1. hydroxylated monoclinic HfO2(-111), with 2.3 terminal OH and 2.3 bridging OH per nm², Hf atom (bonded to 4 N and C, and to 2 O of the surface) of intact adsorbed Hf(NEtMe)4, coverage 0.76 per nm²: HSE06 ΔSCF on r²SCAN+rVV10 geometries (remark: its lab check passed, but had no case like this; less sure for a transition metal in a compound) Hf 4f7/2 chemical shift referenced to the substrate's own Hf 4f7/2 line -0.38 eV